DFT results

Within LDA, cubic Cs₂KTiF₆ (space group No. 225) is found to have a magnetization M of 0.1 Bohr magnetons per atom. Ba2MnO3 (space group P-3m1) was studied in HLE17, where its magnetization M equals 0.8 Bohr magnetons per atom. rhombohedral FeZnPb₂O₆ (space group No. 146) (uniaxial strain ∥ [0001]: +3%, transverse dimensions constant) was studied in PBEsol, where its magnetization M equals 0.4 Bohr magnetons per atom. Within LDA, Co2NiPd (space group P4/nmm) is found to have a magnetization M of 1.1 Bohr magnetons per atom. trigonal BaMnOsO₆ (space group No. 149) (biaxially strained by -1.5% in the (0001) plane) was studied in PBEsol+U, where its magnetization M equals 0.6 Bohr magnetons per atom. Within HSE06, rhombohedral HgReF₆ (space group No. 148) is found to have a magnetization M of 0.1 Bohr magnetons per atom. triclinic C₃₀H₁₅IN₉ (space group No. 1) was studied in rVV10, where its magnetization M equals 0.0 Bohr magnetons per atom. Within PBEsol, Hf2CoPd3Ge3 (space group Amm2) (on the lattice of Ti2CoPd3Ge3) is found to have a magnetization M of 0.1 Bohr magnetons per atom. C2CuN2Se2 (space group C2/m) was studied in rVV10, where its magnetization M equals 0.1 Bohr magnetons per atom. Within WC, Ta4V5 (space group P-3m1) (on the lattice of Ta4Nb5) is found to have a magnetization M of 0.0 Bohr magnetons per atom. Within r2SCAN, GdCuSi (space group P63/mmc) (-3% biaxial strain in the (10-10) plane) is found to have a magnetization M of 2.4 Bohr magnetons per atom. In experiments on unstrained GdCuSi (AlB2 type, P6/mmm), the saturation moment per atom is 2.3 μB. Eu2InBi5 (space group I4/mmm) was studied in MS-PBEl (remark: not the ground state), where its magnetization M equals 1.7 Bohr magnetons per atom. Co3CuAl3 (space group R3m) was studied in PBEsol, where its magnetization M equals 0.6 Bohr magnetons per atom. Within WC, hexagonal MnNiGe (space group No. 194) (udud magnetic order) is found to have a magnetization M of 0.0 Bohr magnetons per atom. Within r2SCAN, trigonal CoNiIr (space group No. 156) is found to have a magnetization M of 1.1 Bohr magnetons per atom. monoclinic Rh₃Ni₃Cu (space group No. 8) was studied in HSE06, where its magnetization M equals 0.6 Bohr magnetons per atom.